Simulation summary

With r2SCAN+rVV10, we obtain for Lu,Nb-codoped polar orthorhombic HfO₂ (Pca2₁) with 3.12% Lu and 3.12% Nb on the cation sites (stress-free, Hf₃₀LuNbO₆₄ SQS supercell, one configuration) (remark: not checked against measurements) a lattice parameter a of 5.234 Å, a unit-cell dimension along the b axis of 5.021 Å and a lattice constant c of 5.046 Å. Calculations on barium-doped Hf₀.₅Zr₀.₅O₂ in the polar Pca2_1 phase, Ba on 3.12% of cation sites with compensating V_O on 1.56% of O sites ((111) film, equibiaxial strain -1%, one SQS realization, cell contents Zr₁₆Hf₁₅BaO₆₃) with PBEsol (remark: not checked against measurements) yield a lattice parameter a of 5.238 Å, a unit-cell dimension along the b axis of 5.021 Å and a lattice constant c of 5.063 Å. Calculations on wurtzite ZnO containing 25 at.% calcium relative to total cations (stress-free, Zn₃₆Ca₁₂O₄₈ SQS supercell, one configuration) with LDA (remark: not checked against measurements) yield a lattice parameter a of 3.324 Å and a lattice constant c of 5.163 Å. Calculations on gadolinium-doped Hf₀.₅Zr₀.₅O₂ in the polar Pca2_1 phase, Gd on 6.25% of cation sites with compensating V_O on 1.56% of O sites ((111) film, equibiaxial strain -3%, one SQS realization, cell contents Hf₁₅Zr₁₅Gd₂O₆₃) with LDA (remark: not checked against measurements) yield a lattice parameter a of 5.138 Å, a unit-cell dimension along the b axis of 4.972 Å and a lattice constant c of 5.020 Å. With LDA, we obtain for the perovskite modification of NdAlO₃ (SG R3̄c, σij = 0, pseudocubic a ≤ b ≤ c) (remark: this method missed its lab check; functionals give different space groups) a lattice parameter a of 3.717 Å, a length of lattice vector b of 3.717 Å, a lattice parameter c of 3.717 Å and a cell volume divided by the number of formula units of 51.36 Å3. Calculations on cubic zinc-blende GaN with 4.17% of the cations substituted by Ca and 4.17% by Ti (stress-free, Ga₄₄Ca₂Ti₂N₄₈ SQS supercell, one configuration) with r2SCAN (remark: not checked against measurements) yield a lattice parameter a of 4.534 Å. With r2SCAN+rVV10, we obtain for polar orthorhombic (Pca21) Hf0.5Zr0.5O2 with Ge on 6.25% of the cation sites ((001) film at +2% biaxial strain, one quasi-random Hf15Zr15Ge2O64 cell) (remark: not checked against measurements) a lattice parameter a of 5.383 Å, a unit-cell dimension along the b axis of 5.118 Å and a lattice constant c of 4.997 Å. With r2SCAN+rVV10, we obtain for perovskite NdScO3 (stress-free, space group Pnma, pseudocubic axes a ≤ b ≤ c) a lattice parameter a of 3.996 Å, a length of lattice vector b of 4.013 Å, a lattice parameter c of 4.013 Å and a cell volume divided by the number of formula units of 64.31 Å3.